DFT results

monoclinic HfO₂, Al dopant on a Hf site, charge state -1, C1 symmetry by RPBE at r²SCAN's lattice → average Al–O bond length over 2 bonds to the defect Al 1.904 Å
one Ti atom on a substrate-free 1H-MoS₂ single layer with an isolated S vacancy in the upper atomic plane of S by RPBE on r²SCAN+rVV10 geometries (remark: the same calculation in r2SCAN+rVV10 missed its lab check) → binding energy at the most stable site, relative to the free atom (positive = bound) 4.80 eV, lowest-energy-site energy with respect to an adatom on the pristine monolayer -2.72 eV
beta-Si₃N₄ [P6₃/m], Au dopant on a Si site, charge 0, spin 1/2, about C1 symmetry, nucleus: N with 3 Si at 1.73 to 1.74 Å, 2.67 Å from the atom with the most spin by DD-PBE0 on HSE06 geometries (remark: the ground state is unsure) → ¹⁴N isotropic hyperfine coupling constant 3.73 MHz, ¹⁴N dipolar HFCC A_dip (A∥ = A_iso + 2A_dip) 1.72 MHz, quadrupolar coupling constant CQ for nitrogen-14 -2.22 MHz, integrated spin magnetization in the atom's Voronoi volume 0.029 electrons
Zn in place of one Mo atom in the top plane of the Mo(111) surface by r²SCAN+rVV10 on rescaled rev-vdW-DF2 geometries (remark: the same calculation in rev-vdW-DF2 missed its lab check on pure metals) → substitution energy E_sub (Zn on the Mo site, elemental solid reference states) -0.78 eV, segregation energy E_seg with respect to the same type of site at a depth of 5.2 Å (negative if this site is favoured) -1.75 eV
indium gallium oxide (amorphous, 1 In per 2 Ga), O vacancy (charge +1; the missing O was bonded to 1 In and 3 Ga; nearest metals Ga at 2.1 Å, In at 2.1 Å, Ga at 2.2 Å, Ga at 2.4 Å and Ga at 3.2 Å) by HSE06 on r²SCAN geometries (remark: not checked against measurements; a learned potential made the glass; it may ionize in a larger cell; this form is never the stable one in HSE06) → rms width of the whole ESR spectrum from In, Ga and H hyperfine coupling 450.6 mT, standard deviation of the full EPR spectrum due to In, Ga and H hyperfine splittings excluding the largest-contributing nucleus 15.7 mT, unpaired-spin participation ratio relative to the cell size (about 180 atoms) 0.031
gaseous CuH(dmap), name: (1-dimethylamino-2-propoxo)hydridocopper by ωB97M-V//ωB97X-D3(BJ) (remark: not checked against measurements) → first vertical ionization energy 8.41 eV, adiabatic ionization potential with rearrangement of the cation 5.18 eV, adiabatic electron affinity 1.74 eV
reaction SiF* + H* → HF* + Si* on Ru/Si-terminated CsCl-type RuSi(110) by rev-vdW-DF2 (remark: this method missed its lab check) → activation barrier with respect to the separately adsorbed reactants 2.02 eV
bare CoSi2(111), ending in a Si-Co-Si trilayer, Si atom (in CH3Cl2Si; bonded to C and 2 Cl, and to Co of the surface) of reacted SiMeCl3 (split into CH3Cl2Si (on Co and Si) and Cl (on Co and Si)), coverage 0.91 per nm² by r²SCAN on r²SCAN+rVV10 geometries (remark: other products may be lower) → Bader charge on Si in the ground state 1.96 e, Bader charge on core-ionised Si, counting the hole's positive charge 1.12 e, increase in the adsorbate's Bader electron population with the core hole (an overestimate of the charge transfer) 1.04
N on O's site in amorphous In-Zn oxide (In:Zn = 1:5), at an O site originally bonded to Zn at 2.08 Å, Zn at 2.08 Å, In at 2.20 Å, In at 2.31 Å by HSE06 (relaxed in HSE06) (remark: a learned potential made the glass; not checked against measurements, and a related check on crystals missed; the RPA puts such levels lower in energy; one site in one model) → transition level ε(+/-) measured down from the CBM 0.75 eV
BH-covered Rh(211), simulation cell of 1.07 nm² in the surface plane by r²SCAN+rVV10//rev-vdW-DF2 (remark: the surface itself rearranges; the slab's lower magnetic state isn't used) → E_f per adsorbate at 23.4 nm⁻² (average, referenced to BH₃(g) and H₂(g)) -1.62 eV
SiO₂/4H-SiC (polar faces), Si atom (bonded to 2 O at 1.64 Å and 2 C at 1.88 to 1.91 Å; bonded to the added C; 1.2 Å into the amorphous SiO2 from the interface at the C face (000-1) of 4H-SiC) at interstitial C (charge 0; 2.2 Å into the amorphous SiO2 from the interface at the C face (000-1) of 4H-SiC) in a stack by r²SCAN ΔSCF on HSE06 geometries (remark: atoms' shifts narrowly missed their lab check; one small model of the interface; atoms move off their sites; the frozen core made Si's shifts 12% too large in test molecules; includes this model's interface dipole) → shift in the silicon 2p core-electron binding energy from its mean inside the pristine 4H-SiC 1.18 eV
periodic (101) heterostructure of rutile-structured TiO₂ and SnO₂, layer thicknesses of 2 and 1 cation planes, stress-free P21/c structure, axes labeled as in ideal rutile by r²SCAN+rVV10 (remark: this method missed its lab check; the rutile cell can't hold a distortion that may lower it; undoped rutile TiO2 comes out much too soft) → frequency of the a-polarised soft phonon 166 1/cm, soft-mode frequency ωs in the b direction 123 1/cm, c-axis soft-mode frequency 328 1/cm, ratio of the soft-mode dielectric strength to the ionic permittivity along a 0.38, soft-mode fraction of the ionic dielectric constant along b 0.57, relative contribution of the soft mode to the lattice dielectric constant along c 0.21